Calculated properties

| formula | space group | case | theory | remark | result |
|---|---|---|---|---|---|
| Hf$_{0.5}$Zr$_{0.5}$O$_{2}$/SiO$_{2}$ bilayer on (001) silicon | - | interstitial H (charge +1; 1.2 Å into the amorphous SiO2 from the SiO2/Hf0.5Zr0.5O2 interface nearest the channel's lower face; nearest its centre are H at 0.0 Å, O at 1.0 Å and O at 2.1 Å) in a stack | PBEsol on HSE06 geometries | atoms' shifts narrowly missed their lab check; one small model of the interface | defect-induced initial-state O 1s CLS of a single atom at 1.0 Å from the centre of the defect 2.37 eV; defect-induced initial-state O 1s CLS of a single atom at 2.1 Å from the centre of the defect 0.58 eV; defect-induced initial-state Si 2p CLS of a single atom at 2.3 Å from the centre of the defect 0.91 eV; defect-induced initial-state O 1s CLS of a single atom at 2.3 Å from the centre of the defect 0.58 eV; defect-induced initial-state O 1s CLS of a single atom at 2.5 Å from the centre of the defect 0.32 eV; initial-state ΔBE(Si 2p) due to the defect (single atom, lower ΔBE of 2 site types 2.5 Å from defect center) 0.29 eV |
| InF$_{3}$ (01$\bar{1}$2) surface | - | reaction In* + CH3CN(g) → In(CH3CN)* at a top In atom (originally bonded to 6 F), surface area of 1.17 nm² per cell | ωB97M-V//r2SCAN+rVV10 | not checked against measurements | reaction energy of the ligand's uptake -0.82 eV |
| amorphous SiO$_{2}$ with an areal fluorine density of 4.1 atoms/nm² | - | etch step (*O)2SiF2 + HF(g) + HF(g) → (*O)SiF3 + *OH + HF(g) (HF breaking the Si-O back bond, with a second HF as the proton's relay; once the site has reacted with 1 HF), fourfold-coordinated Si, initially 1.56/1.57 Å from its F neighbors and 1.60/1.60 Å from its O neighbors, 1.60 Å bond dissociates, 1.45 nm² simulation cell | HSE06-D3(BJ)//r2SCAN+rVV10 with a CCSD(T) cluster correction | r2SCAN+rVV10 missed its lab check on barriers; a higher saddle may lie on the way; one patch of a glass that a learned potential made; one site of one small amorphous model; the surface is metastable, as it has a lower form | E(TS) − E(adsorbed reactants) 1.12 eV; saddle-point energy relative to the separated-reactant asymptote 0.43 eV; reverse activation energy relative to the adsorbed products 1.37 eV |
| orthorhombic hafnia | Pca2$_{1}$ | ($\mathrm{Al_{Hf}}$–$\mathrm{F_{O}}$) defect complex, charge -1, spin 1/2, on the O site with 3 Hf at a mean 2.10 Å, about C1 symmetry, nucleus: Al with 5 O at 1.89 to 2.00 Å and 1 F at 1.94 Å, part of the defect, 3.94 Å from the atom with the most spin | r2SCAN on HSE06 geometries | this charge is never the stable one; the electron may be partly the host's own; the isotropic part lacks core polarization | isotropic component of the aluminum-27 hyperfine interaction -0.69 MHz; axial part b of the aluminum-27 hyperfine interaction (A∥ = A$_{iso}$ + 2b) -0.33 MHz |
| 4H-SiC | P63mc | Ru on Si's site, on the hexagonal site of Si, net spin 0 μB at charge 0 and 1 μB at charge -1 | DD-r2SCAN | - | mass-weighted atomic displacement between the relaxed 0 and -1 charge states 0.58 amu^½ Å; maximum atomic displacement between charge states 0 and -1 0.08 Å |
| Si(NHSiH$_{3}$)$_{2}$(NH$_{2}$)-NH$_{2}$ + HO$_{2}$⁻ (O-O intact) in aqueous solution, Si-N bond cleavage (silicon nitride cluster model) | - | plus 3 explicit H2O, etchant conc. 1 M, proceeding associatively | PBE0-D3(BJ)/SMD//B3LYP-D4 | this method missed its lab check | free energy of the product complex with respect to the isolated reactants at 25 °C -37.6 kJ/mol |
| amorphous In-Zn oxide (In:Zn = 1:5) | - | H that isn't a hydroxyl's at an O vacancy holding one H (charge 0; with one electron trapped on metals) | HSE06 on r2SCAN geometries | not checked against measurements; a learned potential made the glass; such forms are almost never the stable ones; most sites may ionize in a larger cell; some sites aren't minima in HSE06; some sites have a separate and much higher structure than the next lower charge's | average isotropic ¹H HFCC for 9 sites 56 MHz; minimum isotropic ¹H hyperfine coupling constant over 9 sites 2.0 MHz; highest isotropic hyperfine constant a$_{iso}$ of ¹H across 9 sites 126 MHz; site-to-site variation in the isotropic ¹H hyperfine coupling (1σ, 9 sites) 42 MHz |
| otherwise H-covered Si(001)-2×1 | - | band of the antisymmetric Si-H stretch of SiH3 bonded to C (mixed with the antisymmetric Si-H stretch of SiH3 bonded to Si; one mode per cell) at the reacting site after the step Si2H6(g) → SiH3* + SiH3* (at the two atoms of one dimer (bare Si and bare C)), 2.4 nm² cell | rev-vdW-DF2 | not checked against measurements; the product may have lower forms | I$_{IR}$ per cell (E ⊥ surface) 0.1 km/mol |